| formula | space group | method | result |
|---|---|---|---|
| C12H18Au2CuN6 | P2_1, no. 4 | r2SCAN+rVV10 | nearest neighbours (N–H) 1.02 Å; nearest neighbours (C–H) 1.09 Å; nearest neighbours (C–N) 1.16 Å; nearest neighbours (Cu–N) 1.96 Å; nearest neighbours (Au–C) 1.97 Å |
| Nb2SiS10 | P2_12_12, no. 18 | r2SCAN+rVV10 | nearest neighbours (S–S) 2.05 Å; nearest neighbours (Si–S) 2.08 Å; nearest neighbours (Nb–S) 2.50 Å |
| RbLiUSe3 | Cmcm, no. 63 | r2SCAN+rVV10 | nearest neighbours (Li–Se) 2.51 Å; nearest neighbours (U–Se) 2.85 Å; nearest neighbours (Rb–Se) 3.44 Å |
| La2ZrIr4Ge3 | P-4m2, no. 115 | r2SCAN meta-GGA | nearest neighbours (Ir–Ge) 2.50 Å; nearest neighbours (Zr–Ir) 2.66 Å; nearest neighbours (La–Ge) 3.23 Å |
| C12H6N18ORb2 | C2/c, no. 15 | r2SCAN+rVV10 | nearest neighbours (O–H) 0.97 Å; nearest neighbours (N–H) 1.04 Å; nearest neighbours (C–N) 1.17 Å; nearest neighbours (Rb–O) 2.84 Å |
| MnSnSbO6 | C2/c, no. 15 | r2SCAN+U | nearest neighbours (Sb–O) 1.96 Å; nearest neighbours (Mn–O) 1.98 Å; nearest neighbours (Sn–O) 2.01 Å |
| Cs2CeBr2Cl4 | I4/mmm, no. 139 | r2SCAN+rVV10 | nearest neighbours (Ce–Cl) 2.62 Å; nearest neighbours (Ce–Br) 2.77 Å; nearest neighbours (Cs–Cl) 3.77 Å |
| Ni7AlAs2Te2 | I4/mmm, no. 139 | r2SCAN meta-GGA | nearest neighbours (Ni–As) 2.30 Å; nearest neighbours (Ni–Al) 2.50 Å; nearest neighbours (Ni–Ni) 2.50 Å; nearest neighbours (Ni–Te) 2.57 Å |
| NiFe3V2(PO4)6 | P1, no. 1 | r2SCAN+U | nearest neighbours (P–O) 1.49 Å; nearest neighbours (Fe–O) 1.89 Å; nearest neighbours (Ni–O) 1.96 Å; nearest neighbours (V–O) 1.97 Å |
| AgPbAsO4 | P-1, no. 2 | r2SCAN meta-GGA | nearest neighbours (As–O) 1.69 Å; nearest neighbours (Ag–O) 2.18 Å; nearest neighbours (Pb–O) 2.36 Å |
| Ti3CoZn | P21/m | r2SCAN meta-GGA | nearest neighbours (Ti–Co) 2.40 Å; nearest neighbours (Ti–Zn) 2.69 Å |
| Zr3Zn2 | P42/mnm | r2SCAN meta-GGA | nearest neighbours (Zn–Zn) 2.59 Å; nearest neighbours (Zr–Zn) 2.80 Å |
| Ni3VSe4 | P-43m, no. 215 | r2SCAN meta-GGA | nearest neighbours (V–Se) 2.34 Å; nearest neighbours (Ni–Se) 2.35 Å |
| Pd3InBi2 | Cmcm, no. 63 | r2SCAN meta-GGA | nearest neighbours (Pd–In) 2.75 Å; nearest neighbours (Pd–Bi) 2.80 Å |
| Cs2RbScBr6 | Pmmn, no. 59 | r2SCAN+rVV10 | nearest neighbours (Sc–Br) 2.63 Å; nearest neighbours (Rb–Br) 3.23 Å; nearest neighbours (Cs–Br) 3.67 Å |
| Sc4GeC2Sb | P-6m2, no. 187 | r2SCAN meta-GGA | nearest neighbours (Sc–C) 2.27 Å; nearest neighbours (Sc–Ge) 2.92 Å; nearest neighbours (Sc–Sb) 3.11 Å |
| Nb6MoNi | I4/mmm, no. 139 | r2SCAN meta-GGA | nearest neighbours (Nb–Mo) 2.76 Å; nearest neighbours (Nb–Ni) 2.76 Å; nearest neighbours (Nb–Nb) 2.82 Å |
| HgAu2O4 | I4_1/a, no. 88 | r2SCAN meta-GGA | nearest neighbours (Au–O) 2.00 Å; nearest neighbours (Hg–O) 2.43 Å |
| BiSbPo3 | R3m | r2SCAN+rVV10 | nearest neighbours (Sb–Po) 3.10 Å; nearest neighbours (Bi–Po) 3.15 Å |
| K6AuCl5 | C2/m | r2SCAN+rVV10 | nearest neighbours (K–Cl) 3.06 Å; nearest neighbours (K–Au) 3.23 Å |
| C18H11BF2N2O2 | P2_1, no. 4 | r2SCAN+rVV10 | nearest neighbours (C–H) 1.08 Å; nearest neighbours (C–O) 1.31 Å; nearest neighbours (C–N) 1.35 Å; nearest neighbours (B–F) 1.38 Å; nearest neighbours (C–C) 1.38 Å |
| Y2Zr3Si4 | P2_1/c, no. 14 | r2SCAN meta-GGA | nearest neighbours (Si–Si) 2.50 Å; nearest neighbours (Zr–Si) 2.71 Å; nearest neighbours (Y–Si) 2.91 Å |
| Cd4Te3S | Pmn2_1, no. 31 | r2SCAN+rVV10 | nearest neighbours (Cd–S) 2.54 Å; nearest neighbours (Cd–Te) 2.81 Å |
| Na2YPaSe4 | P2/m, no. 10 | r2SCAN+rVV10 | nearest neighbours (Y–Se) 2.88 Å; nearest neighbours (Pa–Se) 2.91 Å; nearest neighbours (Na–Se) 2.96 Å |